rhombohedral NaErSe2(10-11) surface (R-3m), terminated by a half-occupied layer of Na, with Se beneath, from the bulk band edges
functional: HSE06
remark: 4f levels left out
electron affinity: 2.76 eV

orthorhombic AlOCl (Pca21)
functional: r2SCAN+rVV10
layer strain when freed: 0.0 %
layer spacing in the crystal: 8.15 Å
shortest contact between layers: 3.63 Å

In1.5Sc4.5WO12 (R-3), randomly mixed alloy
functional: r²SCAN
formation energy: -3.14 eV per atom

rhombohedral SrCaF4(01-15) surface (R-3m), F-terminated, with Sr beneath, from the bulk band edges
functional: r²SCAN
electron affinity: -0.10 eV

β-SbO2(111) surface (C2/c), O-terminated, with O, O and SbO beneath, from the bulk band edges
functional: r²SCAN
electron affinity: 4.49 eV

monoclinic AsSe2 (C2), V_Se center, 4c site at fractional coordinates (0.03, 0.28, 0.93), growth optimized for forming this defect
functional: r2SCAN+rVV10 with HSE06 band edges
remark: further charges may be stable; From another starting structure this defect rearranged the whole cell, so a lower form exists, its energies are upper limits, and its levels may be wrong
formation energy with Fermi level at valence band top (charge +2): 0.49 eV
formation energy with Fermi level at valence band top (charge +1): 0.72 eV
formation energy with Fermi level at valence band top (charge 0): 0.64 eV
formation energy with Fermi level at valence band top (charge -1): 1.92 eV
formation energy with Fermi level at valence band top (charge -2): 3.14 eV

orthorhombic Sr2PO3N (Pnma), V_O center, on the 8d position, fractional coordinates 0.23, 0.53, 0.33
functional: r2SCAN with HSE06 band edges
remark: further charges may be stable
transition level above valence band (+2/+1): 1.34 eV
transition level below conduction band (+2/+1): 3.91 eV
transition level above valence band (+1/0): 1.76 eV
transition level below conduction band (+1/0): 3.49 eV
transition level above valence band (0/-2): 4.67 eV
transition level below conduction band (0/-2): 0.58 eV

monoclinic MgGa4O7 (C2/c), O_i center
functional: r2SCAN with HSE06 band edges
transition level above valence band (-1/-2): 3.07 eV
transition level below conduction band (-1/-2): 1.44 eV

Sr3Ru2O7 (Ccce), neutral O vacancy, site 16i at 0.21 0.15 0.04, O-rich
functional: r²SCAN
formation energy: 3.84 eV

low quartz (SiO2), (V_O + V_Si) complex
functional: HSE06
remark: v_O–v_Si(-4) may not be converged; v_Si(-4) may not be converged
binding energy (positive if they attract) (v_O(0) + v_Si(-4) → v_O–v_Si(-4)): 1.01 eV

monoclinic SrGa2Ge2O8 (P21/c), V_Sr center
functional: DD-RSH-CAM
transition level above valence band (+2/+1): 2.19 eV
transition level below conduction band (+2/+1): 5.41 eV
transition level above valence band (-1/-2): 3.49 eV
transition level below conduction band (-1/-2): 4.11 eV

tetragonal Bi2FeO6(001) surface (P42/mnm), terminated by a half-occupied layer of FeO2, with BiO2 beneath
functional: r²SCAN
moment within spheres of topmost atoms (Fe): 0.86 μB

tetragonal HfSiO4 (I41/amd), Al_Si center
functional: HSE06
remark: further charges may be stable
zero phonon line (electron capture at charge 0): 6.57 eV
relaxation energy (electron capture at charge 0): 1.36 eV
mean phonon energy (electron capture at charge 0): 61 meV
lower bound on the Huang Rhys factor (electron capture at charge 0): 22.5
classical barrier to nonradiative capture (electron capture at charge 0): 4.99 eV
emission peak if radiative (electron capture at charge 0): 5.21 eV

4H-ZnS (P63mc), interstitial Zn
functional: HSE06
remark: further charges may be stable
transition level above valence band (+2/+1): 2.32 eV
transition level below conduction band (+2/+1): 1.08 eV
transition level above valence band (+1/0): 2.50 eV
transition level below conduction band (+1/0): 0.91 eV

orthorhombic Ge2ON2 (Cmc21), Ni_Ge center
functional: HSE06
transition level above valence band (+1/0): 0.82 eV
transition level below conduction band (+1/0): 3.62 eV
transition level above valence band (0/-1): 1.33 eV
transition level below conduction band (0/-1): 3.11 eV
transition level above valence band (-1/-2): 3.30 eV
transition level below conduction band (-1/-2): 1.13 eV

cubic ZnTe, (N_Te + N_Te) complex
functional: HSE06
remark: the host may rearrange around N_Te–N_Te(+2)
transition level above valence band (+2/-2): 0.74 eV
transition level below conduction band (+2/-2): 1.50 eV